DFT results

formula  case  theory  remark  result
single chlorine atom on a suspended graphene membrane with one six-membered ring removed and the 6 pore-rim atoms replaced by nitrogen  -  rev-vdW-DF2 on r²SCAN+rVV10 geometries  r2SCAN+rVV10 missed the one such barrier measured; partly strain, at r2SCAN+rVV10's lattice constant  activation energy for crossing the sheet from the site where it lands 0.59 eV; transition-state energy for permeation relative to the free atom -0.12 eV; energy relative to ½ Cl2 (at the transition state for passing through) 1.29 eV
amorphous indium gallium zinc oxide with an atomic ratio of In:Ga:Zn = 1:3:6  Zn atom (bonded to 5 O at 1.96 to 2.16 Å), sample 2, generated by quenching, no defect introduced  r²SCAN with semicore states  such values missed their lab check; a learned potential made the glass; the sign means little, as η is near 1  C_Q(⁶⁷Zn) 4.2 MHz
short-circuited Ru(0001)/Hf0.5Zr0.5O2(111)/Ru(0001) capacitor with a polar Pca2_1 film  6 cation planes thick, ordered alloy, hcp Ru strained to fit the film, abrupt single-domain model, polarization counted from cubic fluorite, with 1/2 O added and 1/2 H added for each outermost cation at its top interface, polarized away from the top interface  RPBE on r²SCAN+rVV10 geometries  not checked against measurements  out-of-plane electric field in the film (negative when opposite to the polarization) -1.5 MV/cm
pair of neutral Ar and Cd atoms in vacuum  lowest-energy electronic solution found, vs. two non-interacting atoms  scalar-relativistic LDA  not checked against measurements  energy relative to the separated atoms at R = 2.2 Å 1.564 eV; energy relative to the separated atoms at R = 2.4 Å 0.771 eV; energy relative to the separated atoms at R = 2.6 Å 0.358 eV; energy relative to the separated atoms at R = 2.8 Å 0.143 eV; energy relative to the separated atoms at R = 3 Å 0.034 eV; energy relative to the separated atoms at R = 3.25 Å -0.024 eV
OH-terminated amorphous Al2O3 (7.2 OH nm⁻²)  reaction O-H* + MoO2Cl2 → O-MoO2Cl* + HCl at a full inhibitor layer of benzotriazole (bound by benzotriazole + OH* → C6H4N3* + H2O; 3.6 per nm²), less one molecule per cell,, 1.11 nm² periodic slab, gas held at 10 Pa  transition-state theory on HSE06-D3(BJ)//r²SCAN+rVV10  not checked against measurements; one patch of a glass that a learned potential made; the slab has a lower form; with estimated vibrations  log10 of the net rate per site in s⁻¹ at 250 °C, ignoring competing reactions 2.4; log10 of the net rate per site in s⁻¹ at 400 °C, ignoring competing reactions 1.6; log10 of the net rate per site in s⁻¹ at 550 °C, ignoring competing reactions 1.1
pair of neutral As and Y atoms in vacuum  μ < 0 if Y is δ−, lowest-energy electronic solution found  scalar-relativistic r²SCAN  -  dipole moment with the atoms 0.7 Å apart 3.36 D; dipole moment with the atoms 0.8 Å apart 3.58 D; dipole moment with the atoms 0.9 Å apart 3.64 D; dipole moment with the atoms 1 Å apart 3.58 D; dipole moment with the atoms 1.1 Å apart 3.46 D; dipole moment with the atoms 1.2 Å apart 1.12 D
GaN (wurtzite), B content 16.7% of cation sites  (0001) film, equibiaxial strain 0%, one SQS realization (Ga40B8N48), single polarization domain  r²SCAN+rVV10  functionals disagree widely  clamped-ion piezoelectric constant e33 -0.90 C/m²; internal-relaxation part of the piezoelectric stress coefficient e33 0.87 C/m²
AlCl3 adsorbed on Al/Co-terminated CoAl(110)  -  r²SCAN+rVV10//rev-vdW-DF2  the same calculation in rev-vdW-DF2 missed its lab check on binding energies; some starts fell apart, so it may be short-lived; the slab's lower magnetic state isn't used  free energy of adsorption with harmonic vibrational contributions at 200 °C and 10 Pa -0.84 eV; free energy of adsorption with harmonic vibrational contributions at 300 °C and 10 Pa -0.60 eV; free energy of adsorption with harmonic vibrational contributions at 400 °C and 10 Pa -0.36 eV